DFT results

an O vacancy near the interface of amorphous Hf0.5Zr0.5O2 on amorphous SiO2, 5.6 Å into the amorphous Hf0.5Zr0.5O2 from interface 1, at a site bonded to 3 Zr; HISS (remark: one site in one model; the glass itself may hold the carrier; not converged with the cell's size; the same calculation in HSE06 missed its lab check); thermodynamic transition level ε(0/-1) relative to the valence band maximum of amorphous Hf0.5Zr0.5O2: 5.36 eV; thermodynamic transition level ε(-1/-2) relative to the valence band maximum of amorphous Hf0.5Zr0.5O2: 5.46 eV